DFT results

| formula | symmetry | theory | remark | ΔH$_{f}$ [eV per atom] |
|---|---|---|---|---|
| HfMnGa$_{2}$ | Cmmm | AM05 | doubtful: it includes the strain energy of another functional's geometry | -0.26 |
| ordered Al$_{0.5}$InGa$_{0.5}$O$_{3}$ | R3 | PBEsol | - | -2.07 |
| FeCoF$_{2}$Cl$_{2}$ | Cmmm | PBE | - | -1.20 |
| ordered Hg$_{0.5}$Zn$_{0.5}$S | P-3m1 | PET-OMAD-S+D3(BJ) (machine-learned potential) | - | -0.39 |
| Sn$_{6}$SSe$_{3}$Te$_{2}$ | Pm | LDA | - | -0.34 |
| Mg$_{3}$CdZn$_{2}$Te$_{6}$ | P3m1 | PBEsol | - | -0.53 |
| Mg$_{3}$GeO$_{4}$ | Cm | rVV10 | - | -2.36 |
| In2GaAs2Sb | P3m1 | r2SCAN+rVV10 | doubtful: it includes the strain energy of another functional's geometry | -0.26 |